Calculated properties

amorphous InGaZnO4 of low density (5.24 g/cm³), O atom (bonded to 1 In, 1 Ga and 2 Zn; 3.83 Å from the defect) at interstitial H (charge -1; as a hydroxyl; nearest metals In at 2.6 Å, Zn at 2.6 Å, Ga at 3.0 Å, Ga at 3.0 Å and Ga at 3.1 Å) by r²SCAN (remark: such values missed their lab check; a learned potential made the glass; metals trap two of the electrons, and in HSE06 such forms are almost never as stable as charge +1) → quadrupole coupling C_Q of ¹⁷O 1.62 MHz, field-gradient asymmetry η 0.64